Computed values

Task: estimate the r2SCAN meta-GGA result for GdCo2P2 (I4/mmm).
Answer: density 8.01 g/cm³, energy above competing phases -19 meV/atom, cohesive energy 5.06 eV/atom and states at Fermi level 0.30 per eV per atom

Task: estimate the r2SCAN meta-GGA result for Cl6GeMnRb2 (Fm-3m).
Answer: density 3.12 g/cm³, energy above competing phases 37 meV/atom and cohesive energy 3.32 eV/atom

Task: estimate the DFT (PBE) result for GaPd3 (Pm-3m).
Answer: density 10.70 g/cm³, energy above competing phases 49 meV/atom, cohesive energy 3.89 eV/atom and states at Fermi level 0.95 per eV per atom

Q: What does DFT (PBE) give for Co2(AsO4)Cl (P21/m)?
A: The density is 4.26 g/cm³, the energy above competing phases is 117 meV/atom and the cohesive energy is 4.28 eV/atom.

Task: estimate the r2SCAN+U+rVV10 result for CrCl (Cmcm).
Answer: density 3.51 g/cm³ and energy above competing phases 468 meV/atom

Task: estimate the r2SCAN meta-GGA result for cubic Laves phase Al2Sc.
Answer: density 3.05 g/cm³, energy above competing phases -54 meV/atom, cohesive energy 4.27 eV/atom and states at Fermi level 0.56 per eV per atom
As measured, it has a density of 3.017 g/cm³ (X-ray density).

Task: estimate the r2SCAN meta-GGA result for AlTaTi (P6_3/mmc).
Answer: density 8.56 g/cm³, energy above competing phases -20 meV/atom, cohesive energy 5.76 eV/atom and states at Fermi level 0.32 per eV per atom

Q: What does r2SCAN+U give for CoGe2LiO6 (P1)?
A: The density is 4.69 g/cm³ and the energy above competing phases is 102 meV/atom.

Task: estimate the r2SCAN+D4 result for PH4Cl (F-43m).
Answer: density 1.30 g/cm³ and energy above competing phases 53 meV/atom

Q: What does DFT (PBE) give for Ta2Si (P4/nmm)?
A: The density is 12.93 g/cm³, the energy above competing phases is 183 meV/atom, the cohesive energy is 7.32 eV/atom and the states at Fermi level is 0.53 per eV per atom.
In the lab, Ta2Si (tetragonal, I4/mcm) shows a density of 13.54 g/cm³ (X-ray density).

Q: What does r2SCAN+U give for Al3Fe4LaO12 (P1)?
A: The density is 5.38 g/cm³ and the energy above competing phases is 82 meV/atom.

Task: estimate the r2SCAN meta-GGA result for Hg10Te9 (P3m1).
Answer: density 7.58 g/cm³, energy above competing phases 19 meV/atom, cohesive energy 1.49 eV/atom and states at Fermi level 0.002 per eV per atom

Task: estimate the r2SCAN+rVV10 result for InLiSe2 (R-3m).
Answer: density 5.45 g/cm³, energy above competing phases 36 meV/atom and cohesive energy 3.41 eV/atom
In experiments on InLiSe2 (orthorhombic, Pna21), the density is 4.47 g/cm³.

Q: What does r2SCAN+rVV10 give for YSCl (Pmmn)?
A: The density is 3.27 g/cm³, the energy above competing phases is 12 meV/atom and the cohesive energy is 5.44 eV/atom.

Task: estimate the DFT (PBE) result for L12 Co3Ta.
Answer: density 12.36 g/cm³, cohesive energy 6.04 eV/atom and states at Fermi level 0.83 per eV per atom
In the lab, it shows a density of 12.25 g/cm³ (α, Cu3Au type, X-ray density, metastable phase, X-ray diffraction).

Task: estimate the r2SCAN+rVV10 result for AuCuIn2Te4 (P-42_1m).
Answer: density 6.66 g/cm³ and cohesive energy 3.20 eV/atom